{"compound": "copper tantalum telluride CuTaTe₂", "space_group": "#11", "method": "r2SCAN", "electronic DOS at the Fermi energy [per eV per atom]": 0.31}
{"compound": "Nb-Fe-Ni-Al compound NbFeNiAl", "space_group": "#216", "method": "r2SCAN", "electronic DOS at the Fermi energy [per eV per atom]": 0.18}
{"compound": "rubidium gold iodide Rb₂AuI₈", "space_group": "#12", "method": "r2SCAN+rVV10", "electronic DOS at the Fermi energy [per eV per atom]": 0.15}
{"compound": "Sr-La-Co compound SrLa₂Co", "space_group": "#166", "method": "r2SCAN", "electronic DOS at the Fermi energy [per eV per atom]": 0.77}
{"compound": "Ca3In2Ga3", "space_group": "Cmcm", "method": "r2SCAN", "electronic DOS at the Fermi energy [per eV per atom]": 0.25}
{"compound": "Cu-Au-Ga-Al compound CuAu₃GaAl", "space_group": "#11", "method": "r2SCAN", "electronic DOS at the Fermi energy [per eV per atom]": 0.24}
{"compound": "CaLaPd4Si4", "space_group": "P4/mmm", "method": "r2SCAN", "electronic DOS at the Fermi energy [per eV per atom]": 0.51}
{"compound": "barium gallium silicide Ba₂GaSi", "space_group": "#38", "method": "r2SCAN", "electronic DOS at the Fermi energy [per eV per atom]": 0.49}
{"compound": "vanadium palladium telluride VPd₆Te", "space_group": "#123", "method": "r2SCAN", "electronic DOS at the Fermi energy [per eV per atom]": 0.74}
{"compound": "strontium calcium manganese oxide SrCa₇Mn₈O₂₁", "space_group": "#1", "method": "r2SCAN+U", "electronic DOS at the Fermi energy [per eV per atom]": 0.099}
{"compound": "Nb-V-Ru compound Nb₂V₃Ru", "space_group": "#166", "method": "r2SCAN", "electronic DOS at the Fermi energy [per eV per atom]": 0.72}
{"compound": "Pd₅GeBi", "space_group": "#123", "method": "r2SCAN", "electronic DOS at the Fermi energy [per eV per atom]": 0.39}
{"compound": "Ba-Sn-Bi compound Ba₂Sn₆Bi", "space_group": "#164", "method": "r2SCAN", "electronic DOS at the Fermi energy [per eV per atom]": 0.48}
{"compound": "strontium nickel germanide SrNi₃Ge₂", "space_group": "#194", "method": "r2SCAN", "electronic DOS at the Fermi energy [per eV per atom]": 0.43}
{"compound": "Ba-Sr-Ca-Ag compound Ba₂SrCaAg", "space_group": "#123", "method": "r2SCAN", "electronic DOS at the Fermi energy [per eV per atom]": 0.78}
{"compound": "cobalt gallium boride Co₆GaB₂", "space_group": "#71", "method": "r2SCAN", "electronic DOS at the Fermi energy [per eV per atom]": 0.74}